Rh2PdZn3 (P4/mmm), +1% biaxial strain in the (100) plane, other dimensions held; vdW-DF2; calculated E_gap: 0.00 eV
cubic BaZrO₃ (Pm3̄m); HISS+SOC; calculated E_gap: 5.45 eV [expt.: band gap = 5.3 eV (cubic perovskite)]
ZnTe (P42/mnm); HISS+SOC; calculated E_gap: 2.38 eV [expt.: ZnTe (cubic, F-43m): band gap = 2.25 eV (300 K)]
Ti₆O (P3̄1m); HSE12; calculated E_gap: 0.00 eV
Ga₃AlN₂Sb₂ (P3m1); rVV10; calculated E_gap: 0.00 eV
Y2Ga2AlBAs6 (C2); HSE06; calculated E_gap: 1.32 eV
Zr₄Ti₄SiGe₃ (I4mm); vdW-DF-cx; calculated E_gap: 0.00 eV
ZrSi2-type HfSi₂; SG4; calculated E_gap: 0.00 eV [expt.: band gap = 0 eV (metallic, no gap)]